At the HSE level, a neutral silver antisite on the molybdenum site (site 3 of 3) in Mo7Ag in P4/mmm, no. 123 (supercell size: 32 atoms, chemical potential limit: Ag-rich) (remark: doubtful: it includes the strain energy of another functional's geometry) shows a formation energy of 2.15 eV. According to LDA, AgGa7 in Fm-3m, no. 225 (remark: doubtful) has a density of states within about 0.4 eV of the Fermi level of 0.417 states/eV per atom. At the rev-vdW-DF2 level, a substitutional hafnium impurity at the lanthanum site in CaLa2Cu3 in P4/mmm, no. 123 (substitution level 1/8) (remark: doubtful: it includes the strain energy of another functional's geometry) shows a substitution energy of 0.28 eV. According to AM05, a substitutional chlorine impurity at the oxygen site (site 3 of 3) in double perovskite Sr2YSbO6 (substitution level 1/24) (remark: doubtful) has a net spin moment of the cell of 0.111 μB and a largest spin moment on one atom of 0.029 μB. According to TASK, a (100) slab of CaBiO2I in I4mm, no. 107 (film 6.0 angstroms in thickness) has an electron affinity of 2.46 eV. According to r²SCAN, a substitutional sodium impurity at the zirconium site in B1 ZrC (substitution level 1/16) has a substitution energy of 7.13 eV. According to LDA, a substitutional hydrogen impurity at the oxygen site in Bi3Se3O in P63/m, no. 176 (substitution level 1/4) (remark: doubtful) has a density of states within about 0.4 eV of the Fermi level of 0.382 states/eV per atom. At the r²SCAN level, a substitutional cadmium impurity at the aluminum site (site 1 of 2) in Ti2Ru5Al3 in P-1, no. 2 (substitution level 1/9) shows a density of states within about 0.4 eV of the Fermi level of 0.614 states/eV per atom. At the GGA-PBEsol level, KMnO4 in Pnma, no. 62 shows a formation energy of -1.57 eV per atom. Experiment gives it a formation enthalpy of -837 kJ/mol (298 K). At the TM level, a substitutional fluorine impurity at the oxygen site (next to 3 Bi) in MgBi4O8 in P-1, no. 2 (substitution level 1/16) shows a calculated widest gap near the Fermi level of 0.651 eV and a calculated gap between filled and empty levels of 0.054 eV. According to r²SCAN, a (10-10) slab of Pt3Bi4Te2 in P31m, no. 157 (film 18.3 angstroms in thickness) has a mean distance to the nearest neighbour of 2.694 Å, a distance between the film's outermost nuclei of 16.98 Å and a shortest distance between two atoms of 2.623 Å. At the LDA level, a (100) slab of Ca2Bi3 in C2/m, no. 12 (film 12.0 angstroms in thickness) shows a work function of 4.48 eV.